First-principles data

Compound & Symmetry & System & Functional & Remark & Result \\
\hline
Hf$_3$RhCu$_2$Al$_3$ & P31m, No. 157 & substitutional zinc impurity at the aluminum site (Zn$_{\mathrm{Al}}$), on 1 of 9 sublattice sites & r²SCAN+SOC & - & near-Fermi-level density of states (DOS, window half-width ≈ 0.4 eV) 0.602 states/eV per atom \\
Mg$_3$Sc$_4$Al & P4/mmm, No. 123 & neutral aluminum-on-magnesium antisite defect (Al$_{\mathrm{Mg}}$) (14-fold site), simulation box of 32 atoms & PBEsol & - & near-Fermi-level density of states (DOS, window half-width ≈ 0.4 eV) 0.886 states/eV per atom \\
Y2In3 & Fdd2 & - & N12 & - & near-Fermi-level density of states (DOS, window half-width ≈ 0.4 eV) 0.722 states/eV per atom \\
Ti4C3Sb & P63/mmc & P substituting for C (site 1 of 2), 16.7% P & LAK & - & near-Fermi-level density of states (DOS, window half-width ≈ 0.4 eV) 0.414 states/eV per atom \\
Mg$_2$Sc$_3$Ni$_3$ & P6$_3$/mcm, No. 193 & neutral scandium-on-magnesium antisite defect (Sc$_{\mathrm{Mg}}$), simulation box of 32 atoms & vdW-DF3-opt1 & - & near-Fermi-level density of states (DOS, window half-width ≈ 0.4 eV) 0.836 states/eV per atom \\
K2LiHgF6 & Fm-3m, No. 225 & - & LDA & - & near-Fermi-level density of states (DOS, window half-width ≈ 0.4 eV) 0.447 states/eV per atom; VRH shear modulus G 24.15 GPa; VRH-averaged elastic modulus E 64.40 GPa; second-order elastic constant C$_{11}$ 107.7 GPa; second-order elastic constant C$_{12}$ 42.72 GPa; second-order elastic constant C$_{44}$ 19.78 GPa \\
FeNi2GeO6 & R3 & - & r²SCAN & doubtful & near-Fermi-level density of states (DOS, window half-width ≈ 0.4 eV) 0.241 states/eV per atom; electron spin polarization in an energy window around E$_F$ 98.78 % \\
Sc$_3$Ru$_2$Cu & P4/mmm, No. 123 & substitutional nickel impurity at the ruthenium site (Ni$_{\mathrm{Ru}}$), dopant: Ni, 12.5% & r²SCAN & - & near-Fermi-level density of states (DOS, window half-width ≈ 0.4 eV) 0.519 states/eV per atom \\
RhNi4Cu15 & P4/mmm & Fe substituting for Ni (site 2 of 2), 25% Fe & r²SCAN & - & near-Fermi-level density of states (DOS, window half-width ≈ 0.4 eV) 0.692 states/eV per atom; electron spin polarization in an energy window around E$_F$ -13.63 %; net spin magnetic moment per cell 3.132 μB; maximum local spin moment 3.128 μB \\
TaMo$_3$Se$_8$ & Pmm2, No. 25 & - & rVV10 & - & near-Fermi-level density of states (DOS, window half-width ≈ 0.4 eV) 0.347 states/eV per atom \\
ScPt$_2$Zn & I4/mmm, No. 139 & - & OFR2 & - & near-Fermi-level density of states (DOS, window half-width ≈ 0.4 eV) 0.316 states/eV per atom \\
ordered Hf$_{0.2}$Ti$_{0.8}$S$_{0.8}$Se$_{1.2}$ & P3m1, No. 156 & - & r²SCAN+D3(BJ)-ATM & - & near-Fermi-level density of states (DOS, window half-width ≈ 0.4 eV) 0.288 states/eV per atom \\
Nb$_3$WSi$_2$C$_6$ & P3m1, No. 156 & neutral silicon-site vacancy (V$_{\mathrm{Si}}$) (site 1 of 2), simulation box of 36 atoms & revTPSS & - & near-Fermi-level density of states (DOS, window half-width ≈ 0.4 eV) 0.449 states/eV per atom \\
SrAuZn$_2$Sn & I4mm, No. 107 & neutral gold-site vacancy (V$_{\mathrm{Au}}$), simulation box of 25 atoms & MS1 & - & near-Fermi-level density of states (DOS, window half-width ≈ 0.4 eV) 0.372 states/eV per atom \\
La2PtPd5 & Pbam & - & PBEsol & - & near-Fermi-level density of states (DOS, window half-width ≈ 0.4 eV) 0.387 states/eV per atom \\
Al$_4$Nb$_3$C$_6$ & R$\bar{3}$m, No. 166 & - & LDA & - & near-Fermi-level density of states (DOS, window half-width ≈ 0.4 eV) 0.254 states/eV per atom \\
Hf$_2$Zr$_{16}$Zn$_3$N$_3$ & P1, No. 1 & middle impurity pair & r²SCAN & - & near-Fermi-level density of states (DOS, window half-width ≈ 0.4 eV) 0.756 states/eV per atom; pair binding energy (negative = bound) 0.078 eV \\
Ca3La2 & R-3m & neutral Ca interstitial, 35-atom cell & PBEsol & - & near-Fermi-level density of states (DOS, window half-width ≈ 0.4 eV) 1.377 states/eV per atom \\
TaIrSi & P2$_1$/m, No. 11 & substitutional bismuth impurity at the silicon site (Bi$_{\mathrm{Si}}$) (next to 5 Ir and 4 Ta), on 1 of 12 sublattice sites & HSE06 & - & near-Fermi-level density of states (DOS, window half-width ≈ 0.4 eV) 0.245 states/eV per atom \\
Y5Rh2Au & Fmmm & Cd substituting for Au, 1 in 4 & HISS & - & near-Fermi-level density of states (DOS, window half-width ≈ 0.4 eV) 0.642 states/eV per atom \\
SrAg$_2$Al$_3$ & P6/mmm, No. 191 & - & HSEsol & - & near-Fermi-level density of states (DOS, window half-width ≈ 0.4 eV) 0.230 states/eV per atom \\
Zr2Si & I4/mcm & Sb substituting for Si, 1 in 8 & LDA & - & near-Fermi-level density of states (DOS, window half-width ≈ 0.4 eV) 0.587 states/eV per atom \\
Ga$_2$AlN$_2$P & P6$_3$mc, No. 186 & neutral aluminum-site vacancy (V$_{\mathrm{Al}}$), simulation box of 36 atoms & HSE06 & - & near-Fermi-level density of states (DOS, window half-width ≈ 0.4 eV) 0.162 states/eV per atom \\
Ag$_6$InSb & P$\bar{6}$m2, No. 187 & substitutional copper impurity at the silver site (Cu$_{\mathrm{Ag}}$) (site 1 of 2), on 1 of 18 sublattice sites & PBEsol & - & near-Fermi-level density of states (DOS, window half-width ≈ 0.4 eV) 0.293 states/eV per atom \\